Simulation summary

Crystal, System, Theory, Net Bader charge on the adsorbate [e], Work function change on adsorption [eV], Highest harmonic wavenumber of the adsorbate [cm-1]
chd adsorbed on Ru(0001) precovered with 1.3 dmpd per nm², "1.59 nm² cell, chd: 1,3-cyclohexadiene, dmpd: 2,4-dimethylpentadienyl", rev-vdW-DF2, -0.42, -0.33, 3044